{"compound": "RuCl4 + 1,3-CHD thermal ALD of Ru on an Ru(0001) substrate", "system": "doses: 10 Pa for 2 s then 100 Pa for 10 s, with 5 s purges, chd: 1,3-cyclohexadiene", "method": "a mean-field microkinetic model on RPBE//rev-vdW-DF2 (worse than guessing on published processes)", "remark": "this model missed its lab check; self-limited growth", "net areal density of Ru atoms added per cycle at 400 °C [atoms/nm²]": 0.70}